DFT results

According to ωB97M-V/SMD//B3LYP-D4, the breaking of the Si-Ge bond in a cluster model of SiGe, SiF₃-GeH₃, on reaction with OH⁻ in the aqueous phase (microsolvated by 3 extra waters, 1 mol/L etchant, associative route) (remark: this method missed its lab check; ωB97M-V's barriers for Ge and SiGe are far above those from measured etch rates) has a Gibbs energy barrier at 25 °C (largest rise from the reactants or any minimum reached first) of 50.4 kJ/mol and a log10 of the Eyring rate per bond in s⁻¹ (25 °C, 1 mol/L of etchant) of 4.0. According to GGA-PBEsol, oP10-chromium tetraboride (crystal structure from r2SCAN, cell edges c, a, b in order of increasing length) has a ballistic conductance per area (across the (111) plane) of 0.158 ×10¹⁵ S/m².